At the r²SCAN level, CsKIn2O2 in Cm shows a mass density of 4.636 g/cc, an average nearest-neighbor distance of 2.439 Å, a unit-cell edge length a of 13.99 Å, a lattice constant b of 3.569 Å, a unit-cell edge length c of 6.459 Å and a lattice parameter β (conventional cell) of 105.6 °.
According to GGA-PBEsol, WGeSi in Cmmm has a softest optical mode frequency at q = 0 (negative if unstable) of 127.8 cm⁻¹, a dimensionless electron–phonon coupling λ_el-ph of 0.117 and an electronic mean free path at T = 300 K of 25.93 nm.
According to DD-RSH-CAM+SOC, In2SiO5 in Cmcm has a calculated E_g of 4.93 eV.
At the r²SCAN level, 2H-silicon carbide in P6_3mc (under biaxial strain of +0.8% in the (11-20) plane) shows a softest optical mode frequency at q = 0 (negative if unstable) of 270.1 cm⁻¹, a ⟨ε_∞⟩ of 6.629 and a polarization-averaged long-wavelength refractive index of 2.575. As measured, unstrained SiC (2H, P63mc) has an electronic permittivity of 6.51 (in the basal plane) and a refractive index of 2.6686 (at 500 nm).